[DFT (LDA)] antipolar orthorhombic Pbca HfO₂ with an aluminum cation fraction of 12.5% and a compensating oxygen-vacancy concentration of 3.12% of O sites, epitaxially strained to the (111) plane of the polar phase at 0% biaxial strain, in its own lowest-energy orientation, single Hf₂₈Al₄O₆₂ SQS (remark: not checked against measurements; a more distorted form of the stress-free polar phase is lower): film energy relative to the polar orthorhombic phase (Pca2_1) film = -4.3 meV per formula unit
[HSE06 on r2SCAN+rVV10 geometries] tetragonal (P42/nmc) ZrO2 with N on 3.12% of the anion sites and compensating vacancies on 1.56% of the O sites, clamped to the polar phase's (001) plane at -2% biaxial strain, in its own lowest orientation, Zr32O61N2 cell (remark: the same calculation in r2SCAN+rVV10 missed its lab check): film energy relative to the polar orthorhombic phase (Pca2_1) film = 9.3 meV per formula unit
[DFT-r2SCAN] Sc-doped monoclinic HfO₂ (P21/c) with Sc on 6.25% of cation sites and charge-compensating vacancies on 1.56% of O sites, epitaxially strained to the (111) plane of the polar phase at +3% biaxial strain, in its own lowest-energy orientation, single Hf₃₀Sc₂O₆₃ SQS (remark: not checked against measurements): film energy relative to the polar orthorhombic phase (Pca2_1) film = -53.3 meV per formula unit
[HSE06 on r2SCAN+rVV10 geometries] polar Pca2₁ phase of ZrO₂ with 6.25 cat.% In and compensating vacancies on 1.56% of O sites, epitaxially strained to the (111) plane of the polar phase at 0% biaxial strain, in its own lowest-energy orientation, single Zr₃₀In₂O₆₃ SQS (remark: not checked against measurements): film energy relative to the polar orthorhombic phase (Pca2_1) film = 0.0 meV per formula unit
[DFT-PBEsol] antipolar orthorhombic Pbca HfO₂ with a gadolinium cation fraction of 12.5% and a compensating oxygen-vacancy concentration of 3.12% of O sites, epitaxially strained to the (001) plane of the polar phase at -2% biaxial strain, in its own lowest-energy orientation, single Hf₂₈Gd₄O₆₂ SQS (remark: not checked against measurements): film energy relative to the polar orthorhombic phase (Pca2_1) film = -31.2 meV per formula unit
[HSE06 on r2SCAN+rVV10 geometries] monoclinic P21/c phase of ZrO₂ with 1.56% uncompensated vacancies on the O sublattice, epitaxially constrained to the polar phase's 0% biaxially strained (111) plane, in its own most stable orientation, Zr₃₂O₆₃ cell (remark: not checked against measurements; the monoclinic phase is strongly distorted): film energy relative to the polar orthorhombic phase (Pca2_1) film = 20.4 meV per formula unit
[DFT-PBEsol] La-doped monoclinic HfO₂ (P21/c) with La on 12.5% of cation sites and charge-compensating vacancies on 3.12% of O sites, epitaxially strained to the (001) plane of the polar phase at -2% biaxial strain, in its own lowest-energy orientation, single Hf₂₈La₄O₆₂ SQS (remark: not checked against measurements; the polar phase is strongly distorted): film energy relative to the polar orthorhombic phase (Pca2_1) film = 2.6 meV per formula unit
[DFT-PBEsol] Ga-doped monoclinic ZrO₂ (P21/c) with Ga on 6.25% of cation sites and charge-compensating vacancies on 1.56% of O sites, epitaxially strained to the (001) plane of the polar phase at 0% biaxial strain, in its own lowest-energy orientation, single Zr₃₀Ga₂O₆₃ SQS (remark: not checked against measurements): film energy relative to the polar orthorhombic phase (Pca2_1) film = -37.4 meV per formula unit
[DFT (LDA)] antipolar orthorhombic Pbca ZrO₂ with a strontium cation fraction of 6.25% and a compensating oxygen-vacancy concentration of 3.12% of O sites, epitaxially strained to the (001) plane of the polar phase at -2% biaxial strain, in its own lowest-energy orientation, single Zr₃₀Sr₂O₆₂ SQS (remark: not checked against measurements): film energy relative to the polar orthorhombic phase (Pca2_1) film = -51.4 meV per formula unit
[DFT-PBEsol] ZrO₂:Sn (6.25 cat%) in the monoclinic P21/c phase, epitaxially strained to the (111) plane of the polar phase at +2% biaxial strain, in its own lowest-energy orientation, single Zr₃₀Sn₂O₆₄ SQS (remark: not checked against measurements): film energy relative to the polar orthorhombic phase (Pca2_1) film = -13.3 meV per formula unit
[DFT (LDA)] antipolar orthorhombic Pbca HfO₂ with an indium cation fraction of 6.25% and a compensating oxygen-vacancy concentration of 1.56% of O sites, epitaxially strained to the (001) plane of the polar phase at 0% biaxial strain, in its own lowest-energy orientation, single Hf₃₀In₂O₆₃ SQS (remark: not checked against measurements): film energy relative to the polar orthorhombic phase (Pca2_1) film = -12.4 meV per formula unit
[DFT-PBEsol] Sn-doped tetragonal Hf₀.₅Zr₀.₅O₂ (P42/nmc) with 6.25% of the cation sites substituted, epitaxially strained to the (111) plane of the polar phase at +2% biaxial strain, in its own lowest-energy orientation, single Hf₁₅Zr₁₅Sn₂O₆₄ SQS (remark: the same calculation in r2SCAN+rVV10 missed its lab check; the tetragonal cell is distorted, and is tetragonal only on average): film energy relative to the polar orthorhombic phase (Pca2_1) film = 23.1 meV per formula unit
[r2SCAN+rVV10] P42/nmc-phase Hf₀.₅Zr₀.₅O₂ whose cation sites are 3.12% Sr and whose O sites are 1.56% vacant, the vacancies compensating the dopant, epitaxially strained to the (001) plane of the polar phase at +1% biaxial strain, in its own lowest-energy orientation, single Zr₁₆Hf₁₅SrO₆₃ SQS (remark: this method missed its lab check; the tetragonal cell is distorted, and is tetragonal only on average): film energy relative to the polar orthorhombic phase (Pca2_1) film = 34.1 meV per formula unit
[DFT-r2SCAN] polar orthorhombic (Pca21) HfO2 with N on 3.12% of the anion sites and compensating vacancies on 1.56% of the O sites, clamped to the polar phase's (111) plane at +2% biaxial strain, in its own lowest orientation, Hf32O61N2 cell (remark: not checked against measurements): film energy relative to the polar orthorhombic phase (Pca2_1) film = 0.0 meV per formula unit
[DFT-PBEsol] polar orthorhombic (Pca21) Hf0.5Zr0.5O2 with Ce on 12.5% of the cation sites, clamped to the polar phase's (001) plane at -2% biaxial strain, in its own lowest orientation, one quasi-random Hf14Zr14Ce4O64 cell (remark: not checked against measurements): film energy relative to the polar orthorhombic phase (Pca2_1) film = -23.1 meV per formula unit
[HSE06 on r2SCAN+rVV10 geometries] antipolar orthorhombic (Pbca) Hf0.5Zr0.5O2 with Zn on 3.12% of the cation sites and compensating vacancies on 1.56% of the O sites, clamped to the polar phase's (001) plane at +2% biaxial strain, in its own lowest orientation, one quasi-random Zr16Hf15ZnO63 cell (remark: not checked against measurements): film energy relative to the polar orthorhombic phase (Pca2_1) film = -10.3 meV per formula unit
[HSE06 on r2SCAN+rVV10 geometries] monoclinic polymorph of ZrO₂ (space group P21/c), on a (101) polar-phase template at -1% epitaxial strain, each phase in its own minimum-energy orientation (remark: not checked against measurements; the monoclinic phase is strongly distorted): film energy relative to the polar orthorhombic phase (Pca2_1) film = 25.9 meV per formula unit
[DFT (LDA)] antipolar orthorhombic Pbca HfO₂ with a scandium cation fraction of 12.5% and a compensating oxygen-vacancy concentration of 3.12% of O sites, epitaxially strained to the (111) plane of the polar phase at 0% biaxial strain, in its own lowest-energy orientation, single Hf₂₈Sc₄O₆₂ SQS (remark: not checked against measurements): film energy relative to the polar orthorhombic phase (Pca2_1) film = -4.4 meV per formula unit
[DFT (LDA)] P42/nmc-phase Hf₀.₅Zr₀.₅O₂ whose cation sites are 6.25% Ca and whose O sites are 3.12% vacant, the vacancies compensating the dopant, epitaxially strained to the (001) plane of the polar phase at 0% biaxial strain, in its own lowest-energy orientation, single Hf₁₅Zr₁₅Ca₂O₆₂ SQS (remark: the same calculation in r2SCAN+rVV10 missed its lab check; the tetragonal cell is distorted, and is tetragonal only on average): film energy relative to the polar orthorhombic phase (Pca2_1) film = -13.5 meV per formula unit
[DFT (LDA)] P42/nmc-phase Hf₀.₅Zr₀.₅O₂ whose cation sites are 3.12% Be and whose O sites are 1.56% vacant, the vacancies compensating the dopant, epitaxially strained to the (111) plane of the polar phase at +2% biaxial strain, in its own lowest-energy orientation, single Zr₁₆Hf₁₅BeO₆₃ SQS (remark: the same calculation in r2SCAN+rVV10 missed its lab check; the tetragonal cell is distorted, and is tetragonal only on average): film energy relative to the polar orthorhombic phase (Pca2_1) film = -14.9 meV per formula unit
[r2SCAN+rVV10] P42/nmc-phase ZrO₂ whose cation sites are 6.25% Ba and whose O sites are 3.12% vacant, the vacancies compensating the dopant, epitaxially strained to the (111) plane of the polar phase at -2% biaxial strain, in its own lowest-energy orientation, single Zr₃₀Ba₂O₆₂ SQS (remark: this method missed its lab check; the tetragonal cell is distorted, and is tetragonal only on average): film energy relative to the polar orthorhombic phase (Pca2_1) film = -21.0 meV per formula unit
[DFT-r2SCAN] Y-doped monoclinic HfO₂ (P21/c) with Y on 12.5% of cation sites and charge-compensating vacancies on 3.12% of O sites, epitaxially strained to the (001) plane of the polar phase at -2% biaxial strain, in its own lowest-energy orientation, single Hf₂₈Y₄O₆₂ SQS (remark: not checked against measurements): film energy relative to the polar orthorhombic phase (Pca2_1) film = -19.3 meV per formula unit
[HSE06 on r2SCAN+rVV10 geometries] Er-doped monoclinic ZrO₂ (P21/c) with Er on 6.25% of cation sites and charge-compensating vacancies on 1.56% of O sites, epitaxially strained to the (001) plane of the polar phase at -2% biaxial strain, in its own lowest-energy orientation, single Zr₃₀Er₂O₆₃ SQS (remark: not checked against measurements): film energy relative to the polar orthorhombic phase (Pca2_1) film = -36.4 meV per formula unit
[DFT-r2SCAN] tetragonal Hf₀.₅Zr₀.₅O₂ (P42/nmc), epitaxially strained to the (101) plane of the polar phase at -2% biaxial strain, in its own lowest-energy orientation, single Hf₁₆Zr₁₆O₆₄ SQS (remark: the same calculation in r2SCAN+rVV10 missed its lab check): film energy relative to the polar orthorhombic phase (Pca2_1) film = 55.8 meV per formula unit
[HSE06 on r2SCAN+rVV10 geometries] P42/nmc-phase Hf₀.₅Zr₀.₅O₂ whose cation sites are 6.25% Ba and whose O sites are 3.12% vacant, the vacancies compensating the dopant, epitaxially strained to the (111) plane of the polar phase at -2% biaxial strain, in its own lowest-energy orientation, single Hf₁₅Zr₁₅Ba₂O₆₂ SQS (remark: the same calculation in r2SCAN+rVV10 missed its lab check; the tetragonal cell is distorted, and is tetragonal only on average): film energy relative to the polar orthorhombic phase (Pca2_1) film = -36.1 meV per formula unit
[DFT (LDA)] ZrO₂ with the monoclinic P21/c structure and dual cation substitution by La (6.25%) and Nb (6.25%), epitaxially strained to the (001) plane of the polar phase at -2% biaxial strain, in its own lowest-energy orientation, single Zr₂₈La₂Nb₂O₆₄ SQS (remark: not checked against measurements): film energy relative to the polar orthorhombic phase (Pca2_1) film = -5.9 meV per formula unit
[HSE06 on r2SCAN+rVV10 geometries] monoclinic (P21/c) HfO2 with Ca on 6.25% of the cation sites and compensating vacancies on 3.12% of the O sites, clamped to the polar phase's (001) plane at 0% biaxial strain, in its own lowest orientation, one quasi-random Hf30Ca2O62 cell (remark: not checked against measurements): film energy relative to the polar orthorhombic phase (Pca2_1) film = -37.4 meV per formula unit
[HSE06 on r2SCAN+rVV10 geometries] Hf₀.₅Zr₀.₅O₂:Ti (12.5 cat%) in the monoclinic P21/c phase, epitaxially strained to the (111) plane of the polar phase at 0% biaxial strain, in its own lowest-energy orientation, single Hf₁₄Zr₁₄Ti₄O₆₄ SQS (remark: not checked against measurements; the monoclinic phase is strongly distorted): film energy relative to the polar orthorhombic phase (Pca2_1) film = -13.9 meV per formula unit
[HSE06 on r2SCAN+rVV10 geometries] antipolar orthorhombic (Pbca) ZrO2 with Ti on 12.5% of the cation sites, clamped to the polar phase's (001) plane at -2% biaxial strain, in its own lowest orientation, one quasi-random Zr28Ti4O64 cell (remark: not checked against measurements): film energy relative to the polar orthorhombic phase (Pca2_1) film = -14.6 meV per formula unit
[DFT (LDA)] antipolar orthorhombic Pbca HfO₂ with a lutetium cation fraction of 6.25% and a compensating oxygen-vacancy concentration of 1.56% of O sites, epitaxially strained to the (001) plane of the polar phase at 0% biaxial strain, in its own lowest-energy orientation, single Hf₃₀Lu₂O₆₃ SQS (remark: not checked against measurements): film energy relative to the polar orthorhombic phase (Pca2_1) film = -12.9 meV per formula unit
[HSE06 on r2SCAN+rVV10 geometries] Y,Ta-codoped polar orthorhombic HfO₂ (Pca2₁) with 6.25% Y and 6.25% Ta on the cation sites, epitaxially strained to the (001) plane of the polar phase at +2% biaxial strain, in its own lowest-energy orientation, single Hf₂₈Y₂Ta₂O₆₄ SQS (remark: not checked against measurements): film energy relative to the polar orthorhombic phase (Pca2_1) film = -9.9 meV per formula unit
[DFT-PBEsol] polar Pca2₁ phase of HfO₂ with 6.25 cat.% La and compensating vacancies on 1.56% of O sites, epitaxially strained to the (001) plane of the polar phase at -1% biaxial strain, in its own lowest-energy orientation, single Hf₃₀La₂O₆₃ SQS (remark: not checked against measurements): film energy relative to the polar orthorhombic phase (Pca2_1) film = 0.0 meV per formula unit